Q: What does PBEsol+SOC give for the (100) surface of Fe7Si in I4/mmm (3.9 Å film)?
A: The work function φ is 4.92 eV.

Q: What does r2SCAN+SOC give for the (110) surface of Hf$_3$Zn$_2$ in P4/mmm (6.8 Å thick film)?
A: The work function φ is 4.22 eV.

Task: estimate the N12 result for the (001) surface of ordered Cd$_{0.8}$Hg$_{0.2}$O in I4/m (9.4 Å thick film) (remark: doubtful).
Answer: work function φ 4.78 eV

Task: estimate the GGA-PBEsol result for the (010) surface of RhPtGe$_2$ in Pmn2$_1$ (11.1 Å thick film).
Answer: work function φ 4.80 eV

Q: What does HSE give for the (100) surface of GdAu$_2$Si$_2$ in I4/mmm (6.3 Å thick film)?
A: The work function φ is 4.43 eV.

Task: estimate the HSE result for the (11$\bar{2}$0) surface of VTi$_3$C$_3$N in R3m (7.5 Å thick film).
Answer: work function φ 3.82 eV

Q: What does vdW-DF2 give for a 2D sheet of MoReS$_3$Te in Pm (2-layer slab) (remark: doubtful)?
A: The work function φ is 4.15 eV.

Task: estimate the LDA result for the (110) surface of UAs in Pm$\bar{3}$m (14.6 Å thick film).
Answer: work function φ 3.74 eV

Q: What does r²SCAN give for the (010) surface of CoNiCu$_4$ in Cm (4.9 Å thick film)?
A: The work function φ is 4.44 eV.

Task: estimate the vdW-DF-cx result for the (010) surface of Nb$_3$CN$_2$ in P2$_1$ (15.6 Å thick film).
Answer: work function φ 3.01 eV

Task: estimate the MGGAC result for the (100) surface of Ti$_2$PtSi$_2$ in P4/mbm (9.3 Å thick film).
Answer: work function φ 4.05 eV

Q: What does r2SCAN+D3(BJ) give for the (001) surface of Zr$_8$Cu in I4/mmm (8.4 Å thick film)?
A: The work function φ is 3.58 eV.